DFT results

Within ωB97M-V//r2SCAN+rVV10 with a CCSD(T) cluster correction, the reaction OH* + MeSH → SMe* + H2O (MeSH = methanethiol) on amorphous SiO$_2$ with 4.1 OH/nm² (1.45 nm² of surface per supercell) (remark: r2SCAN+rVV10 missed its lab check on barriers; one patch of a glass that a learned potential made; the reference surface relaxed to a lower form; the slab has a lower form) is found to have a transition-state energy (relative to the separated reactants) of 1.44 eV.
Within r2SCAN+rVV10, the reaction Ru(EtCp)2 → C14H17Ru* + H* (by C-H scission; Ru(EtCp)2 = bis(ethylcyclopentadienyl)ruthenium) at a full inhibitor layer of butylamine (bound by BuNH2 → C4H10N* + ½ H2; 2.5 per nm²) on bare Ru(0001) surface (1.57 nm² of surface per supercell) (remark: not checked against measurements; an unconfirmed saddle) is found to have a transition-state energy (relative to the separated reactants) of 0.18 eV, an activation barrier (from the adsorbed state) of 1.09 eV and a shift of the transition-state energy by the inhibitor (inhibited less uninhibited surface, each at its best site) of 2.47 eV.
The reaction Ru(tmm)(CO)3 → Ru(tmm)(CO)2* + CO (Ru(tmm)(CO)3 = tricarbonyl(trimethylenemethane)ruthenium) at a full inhibitor layer of acetylacetone (enol) (bound by Hacac + OH* → C5H7O2* + H2O; 2.0 per nm²), less one molecule per cell, on amorphous TiO$_2$ with 4.1 OH/nm² (1.46 nm² of surface per supercell) was studied in rev-vdW-DF2//r2SCAN+rVV10 (remark: not checked against measurements; from a constrained structure, not a true saddle; one patch of a glass that a learned potential made), where its transition-state energy (relative to the separated reactants) equals 1.17 eV, its activation barrier (from the adsorbed state) equals 1.79 eV and its shift of the transition-state energy by the inhibitor (inhibited less uninhibited surface, each at its best site) equals 0.12 eV.
Within rev-vdW-DF2//r2SCAN+rVV10, the reaction Ru(chd)(CO)3 → Ru(chd)(CO)2* + CO* (Ru(chd)(CO)3 = tricarbonyl(1,3-cyclohexadiene)ruthenium) at a full inhibitor layer of butanethiol (bound by BuSH → C4H9S* + ½ H2; 5.6 per nm²) on TiN(100) (clean surface) (1.78 nm² of surface per supercell) (remark: not checked against measurements; from a constrained structure, not a true saddle; the reference layer relaxed to a lower form) is found to have a transition-state energy (relative to the separated reactants) of 6.81 eV and a shift of the transition-state energy by the inhibitor (inhibited less uninhibited surface, each at its best site) of 7.27 eV.